Simulation summary

We ran DFT (r2SCAN) on an O atom (bonded to 2 Ga and 1 Zn; 3.09 Å from the defect) at an O vacancy holding one H (charge +1; as H on metal; the missing O was bonded to 1 In, 1 Ga and 1 Zn; nearest metals Ga at 1.8 Å, Zn at 1.9 Å, In at 2.2 Å, Zn at 3.2 Å and Ga at 3.2 Å) in InGaZnO4 (amorphous, quench rate = 270 K/ps) (remark: such values missed their lab check; a learned potential made the glass) and found that its ¹⁷O QCC (C_Q) is 3.85 MHz and its asymmetry parameter η of the electric field gradient tensor is 0.65.

When an O atom (bonded to 1 In and 3 Zn; 3.49 Å from the defect) at an O vacancy (charge 0; the missing O was bonded to 2 Ga and 2 Zn; nearest metals Ga at 1.4 Å, Ga at 1.6 Å, Zn at 2.1 Å, Zn at 2.5 Å and Zn at 3.3 Å) in amorphous In-Ga-Zn-O (In:Ga:Zn = 1:3:6) is calculated with LAK on r²SCAN geometries (remark: such values missed their lab check; a learned potential made the glass), the ¹⁷O QCC (C_Q) is 2.19 MHz.

We ran LAK on r²SCAN geometries on an O atom (bonded to 1 In, 1 Ga and 2 Zn; 3.91 Å from the defect) at interstitial H (charge +1; as a hydroxyl; nearest metals Zn at 2.4 Å, In at 2.4 Å, In at 2.7 Å, In at 2.8 Å and In at 3.0 Å) in amorphous In-Ga-Zn oxide (In:Ga:Zn = 4:2:3) (remark: such values missed their lab check; a learned potential made the glass) and found that its ¹⁷O QCC (C_Q) is -2.69 MHz.

When an O atom (bonded to 1 In and 3 Zn at 1.94 to 2.17 Å) in amorphous In-Zn-O with In:Zn = 1:5 (no defects, quench #2) is calculated with r²SCAN with semicore states (remark: such values missed their lab check; a learned potential made the glass), the ¹⁷O QCC (C_Q) is -1.13 MHz.